First-principles data

Task: estimate the PBE0-D3(BJ)/SMD//B3LYP-D4 result for NH3-mediated hydrolytic cleavage of the silicon–hydrogen bond of Si(SiH3)(OH)2-H (a molecular model of silicon) in water (3 further explicit waters, etchant at 1 mol/L, associative path) (remark: this method missed its lab check; the change with temperature is unreliable).
Answer: log10 of the per-bond transition state theory rate in s⁻¹ at 80 °C in 1 M etchant 2.7